First-principles data

r²SCAN run on triclinic Rb5Ge2H4 (P-1) finished: magnetization M = 0.00 Bohr magnetons per atom
HSE run on Cu2GeO3 (Cmc21) finished: magnetization M = 0.00 Bohr magnetons per atom
r2SCAN+rVV10 run on monoclinic Sn2SiS4 (P2_1) finished: magnetization M = 0.00 Bohr magnetons per atom
r²SCAN run on YTe3 (Cmcm) finished: magnetization M = 0.00 Bohr magnetons per atom